Computed values

## Sn2ClF5 (P1)
optB86b-vdW results
heat of formation: -2.27 eV per atom